Calculations on a (100)-oriented surface of Ru2DySiC in Cmcm, no. 63 (Ru2DySiC-terminated, with Ru2DySiC beneath) with r2SCAN yield an electron work function of 4.10 eV.
Calculations on a (11-20)-oriented surface of Nb3Se4 in P6_3/m, no. 176 (Se-terminated, with Nb beneath) with r2SCAN yield an electron work function of 4.99 eV.
Calculations on a (10-12)-oriented surface of Al2YGe2 in P-3m1, no. 164 (Ge-terminated, with Al beneath) with r2SCAN yield an electron work function of 4.16 eV.
Calculations on a (110)-oriented surface of Rh3ErSi2 in Imma, no. 74 (terminated by a half layer of Si, with Rh beneath) with r2SCAN yield an electron work function of 4.72 eV.
Calculations on a (112)-oriented surface of InPd5As in P4/mmm, no. 123 (terminated by 2 Pd, with PdInAs beneath) with r2SCAN yield an electron work function of 4.73 eV.
With r2SCAN, we obtain for the (001) surface of HfZr4Zn5 in P4/mmm (ending in Zn over Zr, Zn and Hf) an electron work function of 4.20 eV.
Calculations on a (101)-oriented surface of GaCo4 in I4/m, no. 87 (Co-terminated, with Co beneath) with r2SCAN yield an electron work function of 4.45 eV.
With r2SCAN, we obtain for a (001)-oriented surface of Mn5Cr3Ti4 in Amm2, no. 38 (Cr-terminated, with 2 Ti beneath) an electron work function of 4.01 eV.
Calculations on a (100)-oriented surface of InTi4N in Cmcm, no. 63 (InTi4N-terminated, with InTi4N beneath) with r2SCAN yield an electron work function of 3.89 eV.
Calculations on the (101) surface of La8SnBi5 in I-4 (ending in LaBi over 2 La) with r2SCAN+rVV10 yield an electron work function of 3.06 eV.
Calculations on the (0001) surface of LaAu2 in P6/mmm (ending in half a plane of Au over La) with r2SCAN yield an electron work function of 3.89 eV.
With r2SCAN, we obtain for a (001)-oriented surface of Hg2Ge2AsP3 in C2, no. 5 (Hg-terminated, with P beneath) an electron work function of 5.01 eV.